DFT results

DFT-PBEsol run on hexagonal Ge6Ru6Ti (P6/mmm, no. 191) finished: net moment = 0.09 μB/atom
AM05 run on trigonal Al2C2Cr3Mo (P3m1, no. 156) finished: density of states within about 0.2 eV of the Fermi level = 0.750 states/eV per atom
MACE-MPA-0 (machine-learned potential) run on cubic CoH6Rb3 (Fm-3m, no. 225) finished: lowest optical phonon at the zone centre (negative if imaginary) = 79.17 cm⁻¹
DFT-PBEsol run on TaW2B4 (Immm), +3.38% shear strain between [100] and [010] (remark: doubtful: the differences between the cells may be largely numerical noise or rounding) finished: reflectance at 589 nm = 68.16 %, refractive index at 589 nm = 2.727, refractive index at 193 nm = 2.189